{"compound": "monoclinic VSn2I6 (vanadium tin iodide)", "space_group": "C2/m", "method": "DFT (LDA)", "remark": "doubtful: it includes the strain energy of another functional's geometry", "ΔEf [eV per atom]": -0.75}
{"compound": "rhombohedral Y2InO (yttrium indium oxide)", "space_group": "R-3m", "method": "AM05", "remark": "doubtful: it includes the strain energy of another functional's geometry", "ΔEf [eV per atom]": -1.64}
{"compound": "Li2TeBr6", "space_group": "R-3", "method": "DFT (LDA)", "ΔEf [eV per atom]": -1.44}
{"compound": "rhombohedral Ag3AuS2 (silver gold sulfide)", "space_group": "R32", "method": "DFT (LDA)", "remark": "doubtful: it includes the strain energy of another functional's geometry", "ΔEf [eV per atom]": -0.01}
{"compound": "RhCu", "space_group": "P4/nmm", "method": "DFT-r2SCAN", "ΔEf [eV per atom]": 0.03}
{"compound": "trigonal AlIn5P6 (aluminum indium phosphide)", "space_group": "P-31m", "method": "DFT (LDA)", "ΔEf [eV per atom]": -0.02}
{"compound": "trigonal HfNb2Mo3N6 (hafnium niobium molybdenum nitride)", "space_group": "P312", "method": "DFT (LDA)", "ΔEf [eV per atom]": -1.19}
{"compound": "HfSe2", "space_group": "P21/c", "method": "DFT-r2SCAN", "ΔEf [eV per atom]": -1.39}
{"compound": "monoclinic intermetallic Ca3Pd6Sn2Pb", "space_group": "C2/m", "method": "DFT-r2SCAN", "ΔEf [eV per atom]": -0.68}
{"compound": "ScTlSe2", "space_group": "P63/mmc", "method": "DFT-r2SCAN", "ΔEf [eV per atom]": -1.46}
{"compound": "rhombohedral lead scandium niobate (Pb2ScNbO6)", "space_group": "R-3", "method": "DFT-HSE06", "ΔEf [eV per atom]": -2.34}
{"compound": "rhombohedral BrNa2O6Sc", "space_group": "R-3", "method": "DFT-PBEsol", "ΔEf [eV per atom]": -1.32}
{"compound": "AuCuAl2Se4", "space_group": "I-4", "method": "r²SCAN+D3(BJ)", "ΔEf [eV per atom]": -0.63}
{"compound": "trigonal ZrAg5O3 (zirconium silver oxide)", "space_group": "P31m", "method": "vdW-DF", "ΔEf [eV per atom]": -0.95}
{"compound": "tetragonal Cs2FO3Sb", "space_group": "I4mm", "method": "DFT-PBEsol", "ΔEf [eV per atom]": -1.80}
{"compound": "rhombohedral MgAgF3 (magnesium silver fluoride)", "space_group": "R-3", "method": "DFT-PBEsol", "ΔEf [eV per atom]": -2.43}
{"compound": "monoclinic BeCd4MgSe2Te4", "space_group": "C2", "method": "OFR2", "ΔEf [eV per atom]": -0.61}
{"compound": "rhombohedral KInS2 (potassium indium sulfide)", "space_group": "R-3m", "method": "PET-OMAD-S (machine-learned potential)", "ΔEf [eV per atom]": -0.95}
{"compound": "cubic lithium nitride (Li3N)", "space_group": "Pm-3m", "method": "RPA@r²SCAN", "ΔEf [eV per atom]": -0.44, "measured": "Li3N (P6/mmm): formation enthalpy = -164 kJ/mol"}
{"compound": "orthorhombic Ti4N3 (titanium nitride)", "space_group": "Cmmm", "method": "vdW-DF2", "ΔEf [eV per atom]": -1.74}
{"compound": "monoclinic Mg2Al3GaO8 (magnesium aluminum gallium oxide)", "space_group": "Cm", "method": "MACE-MPA-0+D3(BJ) (machine-learned potential)", "ΔEf [eV per atom]": -2.92}
{"compound": "trigonal KSnAs (potassium tin arsenide)", "space_group": "P3m1", "method": "DFT-r2SCAN", "ΔEf [eV per atom]": -0.49}
{"compound": "tetragonal AgAuCaGeTe4", "space_group": "I-4", "method": "GAM", "ΔEf [eV per atom]": -0.30}
{"compound": "Hf2Zr3N4", "space_group": "P-3m1", "method": "DFT-PBEsol", "ΔEf [eV per atom]": -1.71}
{"compound": "rhombohedral intermetallic SrMg2Zn2Ga2", "space_group": "R-3m", "method": "optB88-vdW", "remark": "doubtful: it includes the strain energy of another functional's geometry", "ΔEf [eV per atom]": -0.32}
{"compound": "Ti2Cr2CN", "space_group": "Imma", "method": "DFT-r2SCAN", "ΔEf [eV per atom]": -0.90}
{"compound": "monoclinic Br3I3Li2Te", "space_group": "Cm", "method": "SCAN", "remark": "doubtful: it includes the strain energy of another functional's geometry", "ΔEf [eV per atom]": -1.02}
{"compound": "In3GaAsBi3", "space_group": "R3m", "method": "PET-OMat-S (machine-learned potential)", "ΔEf [eV per atom]": 0.00}
{"compound": "orthorhombic Sc6AlN7 (scandium aluminum nitride)", "space_group": "Immm", "method": "optB86b-vdW", "remark": "doubtful: it includes the strain energy of another functional's geometry", "ΔEf [eV per atom]": -2.01}
{"compound": "tetragonal intermetallic Ca4AgZn", "space_group": "P4/mmm", "method": "MS2", "remark": "doubtful: it includes the strain energy of another functional's geometry", "ΔEf [eV per atom]": -0.13}
{"compound": "NaLaHfO4", "space_group": "P4/nmm", "method": "r²SCAN+D3(BJ)", "ΔEf [eV per atom]": -3.34}
{"compound": "orthorhombic GaAlAs2 (gallium aluminum arsenide)", "space_group": "Pmm2", "method": "DFT-r2SCAN", "ΔEf [eV per atom]": -0.54}